| Crystal | Symmetry | System | Theory | Au Bader charge [e] | Atomic magnetic moment of gold [Bohr magnetons] | Ω_rel [Å^3] | d_min(Au-Ti) [Å] | d_min(Au-Si) [Å] |
|---|---|---|---|---|---|---|---|---|
| titanium silicon carbide | P63/mmc | Au-for-Si substitution (Au(Si)) | r2SCAN | -1.39 | 0 | 6.6 | 2.76 | 2.96 |